We ran DFT-PBEsol on a neutral C interstitial in ZrCr2N3 (Fmmm) (24-atom cell) and found that its density of states within about 0.4 eV of the Fermi level is 0.430 states/eV per atom, its spin polarisation near the Fermi level is -4.94 %, its net spin moment of the cell is 1.598 μB and its largest spin moment on one atom is 1.991 μB.

When the neutral Na_Al defect in NaAlSi (P4/nmm, tetragonal) (simulation box of 24 atoms) is calculated with DFT-PBEsol, the density of states within about 0.4 eV of the Fermi level is 0.232 states/eV per atom.

We ran PBE+D3(BJ) on NbSeTe (P-6m2, hexagonal) (remark: doubtful) and found that its density of states within about 0.4 eV of the Fermi level is 0.810 states/eV per atom.

We ran DFT-PBE on a neutral O vacancy (next to 3 Fe) in In2MnFeO6 (P-6m2) (30-atom cell) (remark: not the ground state) and found that its density of states within about 0.4 eV of the Fermi level is 0.281 states/eV per atom, its spin polarisation near the Fermi level is 0.64 %, its net spin moment of the cell is 22.77 μB and its largest spin moment on one atom is 3.149 μB.

When the neutral O_i defect in tellurium (Pm-3m, cubic) (simulation box of 32 atoms) is calculated with DFT-PBEsol, the density of states within about 0.4 eV of the Fermi level is 0.556 states/eV per atom.

When Pt3Se4Te2 (P-3m1) is calculated with PBE+D3(BJ), the density of states within about 0.4 eV of the Fermi level is 0.317 states/eV per atom.

We ran DFT-PBEsol on the neutral H_i defect in VTiCN (R3m, rhombohedral) (simulation box of 28 atoms) and found that its density of states within about 0.4 eV of the Fermi level is 0.419 states/eV per atom.

When the neutral Te_Se defect (site 1 of 3) in ordered NbSe1.5Te0.5 (P3m1, trigonal) (biaxially strained by +1% in the (0001) plane, cell of 24 atoms) is calculated with PBE+D3(BJ), the density of states within about 0.4 eV of the Fermi level is 0.666 states/eV per atom.

When the C_N defect in WC-type niobium nitride (biaxial ε∥ = -0.5% on (0001), 5.56% C) is calculated with DFT-PBE, the density of states within about 0.4 eV of the Fermi level is 0.184 states/eV per atom.

When the neutral V_La defect in rock-salt lanthanum arsenide (Fm-3m, cubic) (simulation box of 54 atoms) is calculated with DFT-PBEsol (remark: doubtful), the density of states within about 0.4 eV of the Fermi level is 0.317 states/eV per atom.

When PdNi (R-3m, rhombohedral) is calculated with DFT-PBE, the density of states within about 0.4 eV of the Fermi level is 1.482 states/eV per atom, the spin polarisation near the Fermi level is -63.94 % and the largest spin moment on one atom is 0.828 μB.

We ran DFT-PBE on the neutral V_N defect (site 2 of 2) in TaMoN2 (P-3m1, trigonal) (simulation box of 32 atoms) and found that its density of states within about 0.4 eV of the Fermi level is 0.437 states/eV per atom.

When CdCoSn2O6 (R3) is calculated with rev-vdW-DF2, the density of states within about 0.4 eV of the Fermi level is 0.234 states/eV per atom, the spin polarisation near the Fermi level is -95.53 % and the largest spin moment on one atom is 2.575 μB.

When the S_N defect in ZrNbCN (R3m, rhombohedral) (S doping level: 14.3%) is calculated with r2SCAN+rVV10, the density of states within about 0.4 eV of the Fermi level is 0.322 states/eV per atom.

We ran DFT-PBEsol on the neutral V_N defect in Hf2CN (P-3m1, trigonal) (simulation box of 36 atoms) and found that its density of states within about 0.4 eV of the Fermi level is 0.292 states/eV per atom.

When the Cl_S defect (site 4 of 4) in Mo3ReS8 (Pmm2, orthorhombic) (Cl doping level: 6.25%) is calculated with GFN1-xTB (tight binding) (remark: doubtful: it relaxed to a cell whose proportions differ from the given one's by over 8%), the density of states within about 0.4 eV of the Fermi level is 0.338 states/eV per atom.

When the Ga_Ni defect in NiCuO4 (Imma, orthorhombic) (on 1 of 4 sublattice sites) is calculated with DFT (r2SCAN) (remark: doubtful), the density of states within about 0.4 eV of the Fermi level is 0.329 states/eV per atom and the spin polarisation near the Fermi level is 69.35 %.

We ran DFT (LDA) on B2 ruthenium aluminide (Pm-3m, cubic) and found that its density of states within about 0.4 eV of the Fermi level is 0.726 states/eV per atom.

When Fe3NiB4 (Pm) is calculated with DFT-PBEsol, the density of states within about 0.4 eV of the Fermi level is 0.652 states/eV per atom, the spin polarisation near the Fermi level is -50.55 %, the largest spin moment on one atom is 0.890 μB and the energy of mixing from FeB and NiB in the Pnma structure is -15.58 meV/atom.

We ran DFT (r2SCAN) on TiPt3Si3Ge (Pm, monoclinic) and found that its density of states within about 0.4 eV of the Fermi level is 0.442 states/eV per atom.

We ran DFT-PBE on the Ge_In defect (next to 3 P and 1 Sb) in ordered InP0.5Sb0.5 (R3m, rhombohedral) (on 1 of 14 sublattice sites) and found that its density of states within about 0.4 eV of the Fermi level is 0.138 states/eV per atom.

When the Cu_Zn defect in LuNiZnIn (F-43m, cubic) (on 1 of 8 sublattice sites) is calculated with AM05, the density of states within about 0.4 eV of the Fermi level is 0.457 states/eV per atom.

We ran DFT-PBEsol on the neutral V_Zr defect in ordered Hf0.6Zr0.4N (R-3m, rhombohedral) (simulation box of 30 atoms) and found that its density of states within about 0.4 eV of the Fermi level is 0.260 states/eV per atom.

When Sc4Al3Cu (Im-3m) is calculated with PW91, the density of states within about 0.4 eV of the Fermi level is 0.685 states/eV per atom.